{"formula": "K2NiF4-type SrLaCoO4", "sg": "I4mm", "xc": "r²SCAN+U", "mean Bader atomic volume of strontium [Å^3]": 15.4, "mean Bader atomic volume of lanthanum [Å^3]": 17.7, "mean Bader atomic volume of cobalt [Å^3]": 7.1, "mean Bader atomic volume of oxygen [Å^3]": 12.2}
{"formula": "TlSr2ScO5", "sg": "Ima2", "xc": "DFT (r2SCAN)", "mean Bader atomic volume of thallium [Å^3]": 20.7, "mean Bader atomic volume of strontium [Å^3]": 16.8, "mean Bader atomic volume of scandium [Å^3]": 8.1, "mean Bader atomic volume of oxygen [Å^3]": 15.2}
{"formula": "cobalt nickel germanide (CoNi9Ge2)", "sg": "P4/mmm", "xc": "DFT (r2SCAN)", "mean Bader atomic volume of cobalt [Å^3]": 10.3, "mean Bader atomic volume of nickel [Å^3]": 10.7, "mean Bader atomic volume of germanium [Å^3]": 12.3}
{"formula": "La6SnS4", "sg": "Cmcm", "xc": "r²SCAN+rVV10", "mean Bader atomic volume of lanthanum [Å^3]": 25.4, "mean Bader atomic volume of tin [Å^3]": 45.3, "mean Bader atomic volume of sulfur [Å^3]": 27.9}
{"formula": "Zn2GaF8", "sg": "P-1", "xc": "r²SCAN+rVV10", "mean Bader atomic volume of zinc [Å^3]": 8.0, "mean Bader atomic volume of gallium [Å^3]": 6.7, "mean Bader atomic volume of fluorine [Å^3]": 13.2}
{"formula": "Na3Bi2CrSe6", "sg": "C2/m", "xc": "r²SCAN+rVV10", "mean Bader atomic volume of sodium [Å^3]": 9.7, "mean Bader atomic volume of bismuth [Å^3]": 23.1, "mean Bader atomic volume of chromium [Å^3]": 11.3, "mean Bader atomic volume of selenium [Å^3]": 34.5}
{"formula": "copper zirconium selenide (Cu4ZrSe4)", "sg": "I-42m", "xc": "DFT (r2SCAN)", "mean Bader atomic volume of copper [Å^3]": 15.4, "mean Bader atomic volume of zirconium [Å^3]": 13.9, "mean Bader atomic volume of selenium [Å^3]": 28.0}
{"formula": "indium sulfide bromide (InSBr)", "sg": "P3m1", "xc": "r²SCAN+rVV10", "mean Bader atomic volume of indium [Å^3]": 15.6, "mean Bader atomic volume of sulfur [Å^3]": 29.4, "mean Bader atomic volume of bromine [Å^3]": 33.3}
{"formula": "Ca5RhPd4", "sg": "P4/mmm", "xc": "DFT (r2SCAN)", "mean Bader atomic volume of calcium [Å^3]": 13.3, "mean Bader atomic volume of rhodium [Å^3]": 28.3, "mean Bader atomic volume of palladium [Å^3]": 28.9}
{"formula": "neptunium silicide (NpSi3)", "sg": "Pm-3m", "xc": "DFT (r2SCAN)", "mean Bader atomic volume of neptunium [Å^3]": 17.8, "mean Bader atomic volume of silicon [Å^3]": 15.6}
{"formula": "thallium lead neptunium chloride (Tl2PbNpCl8)", "sg": "P2/m", "xc": "r²SCAN+U", "mean Bader atomic volume of thallium [Å^3]": 33.7, "mean Bader atomic volume of lead [Å^3]": 25.8, "mean Bader atomic volume of neptunium [Å^3]": 18.5, "mean Bader atomic volume of chlorine [Å^3]": 34.9}
{"formula": "Rb2Ti(PO4)2", "sg": "P-3", "xc": "DFT (r2SCAN)", "mean Bader atomic volume of rubidium [Å^3]": 26.0, "mean Bader atomic volume of titanium [Å^3]": 6.8, "mean Bader atomic volume of phosphorus [Å^3]": 2.8, "mean Bader atomic volume of oxygen [Å^3]": 16.0}